First-principles data

Compound	Case	Functional	Remark	Upward shift of the absorption onset energy (pristine host, same electron density, uniform neutralising background) [eV]	Optical effective mass of the undoped host with the same number of electrons added in a jellium background [m_0]	Unscreened Drude plasma energy with the dopants replaced by jellium at the same free-electron density [eV]
F-43m GaSb host with silicon incorporated at 1.56% of the gallium lattice positions (2.7×10²⁰ cm⁻³)	ordered neutral dopants, r2SCAN+rVV10 lattice parameters of the pristine host, spin-orbit coupling neglected	LAK on r2SCAN geometries	the same calculation in HSE06 missed its lab check; the sampled k-points may miss some valleys	0.384	0.162	1.53